| crystal | symmetry | case | theory | remark | result |
|---|---|---|---|---|---|
| non-crystalline Ga2O3 | - | Ga atom (bonded to 4 O and 1 H; to 5 O without the defect; 2.04 Å from the defect) at an O vacancy holding one H (charge +1; as H on metal; the missing O was bonded to 3 Ga; nearest metals Ga at 1.7 Å, Ga at 2.0 Å, Ga at 2.0 Å, Ga at 2.9 Å and Ga at 3.1 Å) | HSE06 on r2SCAN geometries | such values missed their lab check; a learned potential made the glass | gallium-71 quadrupolar coupling C_Q 5.7 MHz |
| amorphous multicomponent oxide with In, Ga and Zn cations in a mole ratio of 2:1:1 | - | In atom (with a share of the trapped electrons; neighbours O at 2.11, 2.20, 2.23, 2.37 and 2.41 Å; nearest metal Ga at 2.87 Å; 1.83 Å from the defect) at an O vacancy (charge 0; the missing O was bonded to 1 In, 1 Ga and 1 Zn; nearest metals Ga at 1.4 Å, In at 1.8 Å, Zn at 2.0 Å, In at 3.6 Å and In at 3.8 Å) | LAK on r2SCAN geometries | such values missed their lab check, which had only other elements; a learned potential made the glass; the sign means little, as η is near 1 | C_Q (e²qQ/h) of ¹¹⁵In 143 MHz; η_Q 0.88 |
| wurtzite-type CoO(0001) surface with a bridging OH coverage of 5.7 nm⁻² (model of the native oxide of Co) | - | reaction OH* + BuSH → SBu* + H2O (BuSH = butanethiol), 1.40 nm² cell | r2SCAN+rVV10 | this method missed its lab check on barriers | transition-state energy relative to the separated reactants -1.02 eV |
| subsurface interstitial P under the Al/Sc-terminated Al3Sc(111) surface | - | 1.1 P atoms/nm², most stable site up to 2.15 Å deep | r2SCAN+rVV10 on rescaled rev-vdW-DF2 geometries | the same calculation in rev-vdW-DF2 missed its lab check on pure metals; a host atom moved far off its site; metastable, as a structure with a displaced host atom lies over 1 eV lower | energy of absorption per P atom from PH3 gas with release of 3/2 H2 gas (negative if exothermic) 0.26 eV; relative energy vs. surface P 1.74 eV |
| 4H-SiC | P6_3mc | nearest-neighbor O_i–H_i pair, 4H polytype, charge 0, spin 1/2, about C1 symmetry, nucleus: C with 4 Si at 1.83 to 1.87 Å, 1.83 Å from the atom with the most spin | r2SCAN on HSE06 geometries | this charge is never the stable one; in a test radical the isotropic part was over 25% off the all-electron value | ¹³C isotropic hyperfine parameter a_iso 37.4 MHz; dipolar part of the ¹³C hyperfine interaction, (A∥ − A_iso)/2 0.67 MHz |
| monoclinic HfO2 | P21/c | interstitial C, charge +1, spin 1/2, about C1 symmetry, nucleus: C with 2 O at 1.41 to 1.42 Å and 2 Hf at 2.32 to 2.39 Å, part of the defect and with the most spin | HSE | - | smallest-magnitude principal value of the ¹³C hyperfine tensor 53.9 MHz; intermediate-magnitude principal value of the ¹³C hyperfine tensor 56.2 MHz; A(¹³C) principal value (largest in magnitude) 257 MHz; core polarisation term of the ¹³C isotropic HFCC -74.2 MHz |
| bare Ru(0001) | - | reaction [C4H9S]* + Ru(chd)(CO)3 → [C4H9S]Ru(chd)(CO)2* + CO (Ru(chd)(CO)3 = tricarbonyl(1,3-cyclohexadiene)ruthenium) at a full inhibitor layer of butanethiol (bound by BuSH → C4H9S* + ½ H2; 5.7 per nm²), 1.57 nm² cell | r2SCAN+rVV10 | not checked against measurements; from a constrained structure, not a true saddle | transition-state energy relative to the separated reactants 5.97 eV; activation barrier from the adsorbed state 6.44 eV |
| B33 TiNi | - | r2SCAN structure, axes a < c < b | LAK + Boltzmann transport with a constant relaxation time | the same calculation in r2SCAN missed its lab check on Hall coefficients for a constant mean free path | weak-field ordinary Hall coefficient at 295 K with the magnetic field along the a axis -6.57 ×10⁻¹⁰ m³/C; ordinary Hall coefficient R_0 at 295 K in a weak field parallel to b (negative for electron-like carriers) -0.271 ×10⁻¹⁰ m³/C; initial slope dρ_H/dB of the ordinary Hall resistivity at 295 K for B ∥ c (negative if electron-like) -3.32 ×10⁻¹⁰ m³/C; direction-averaged ordinary low-field Hall coefficient R_H at 295 K (negative for electrons) -3.39 ×10⁻¹⁰ m³/C |
| polar orthorhombic (Pca21) ZrO2 with In on 6.25% of the cation sites and compensating vacancies on 1.56% of the O sites | - | (001) film at +2% biaxial strain, one quasi-random Zr30In2O63 cell | r2SCAN+rVV10 | - | V per cation 35.02 Å^3; ⟨δ_polar⟩ of the anions from fluorite sites 0.245 Å; average in-plane normal stress, (σ_1 + σ_2)/2, tension positive 7.7 GPa |
| AlN | P63mc | ordered alloy with B on 1 of 6 Al sites, wurtzite structure, neutral Al5BN6 cell of symmetry P31m, in shear on (10-10) along [-12-10], other stresses relaxed | r²SCAN | - | strain energy at 19.2% shear strain 140.6 meV/atom; strain energy at 20.1% shear strain 151.0 meV/atom |
| gas-phase dissociation AsCl2(NEtMe) → AsCl(NEtMe) + Cl | - | - | PBE0-D3(BJ)//ωB97X-D3(BJ) | not checked against measurements | dissociation energy at 0 K 3.33 eV |
| W(110) (clean surface) | - | reaction MoCl5 → MoCl4* + Cl* at a full inhibitor layer of pentanenitrile (bound by BuCN → C5H8N* + ½ H2; 2.7 per nm²), 1.48 nm² cell | optB88-vdW//r2SCAN+rVV10 | not checked against measurements; an unconfirmed saddle; the inhibitors move aside, over an unknown barrier | transition-state energy relative to the separated reactants -1.29 eV; activation barrier from the adsorbed state 0.46 eV; ΔE_TS = E_TS(with inhibitor) − E_TS(without inhibitor), best site on each surface 4.71 eV |